* Ag2O3Si (space group P2_12_12_1), +0.8% uniaxial strain along [010]: DFT (PBEsol) electron effective mass 0.57 electron masses
* La2NiO6Zn (space group C2/m): DFT (PBEsol) electron effective mass 1.18 electron masses
* Al3GaSe6 (space group Cm), +1.5% biaxial strain in the (001) plane: DFT (LDA) (remark: doubtful) electron effective mass 0.27 electron masses
* Al2S3 (space group Cm), on the lattice of Ga2S3: DFT (PBEsol) electron effective mass 0.48 electron masses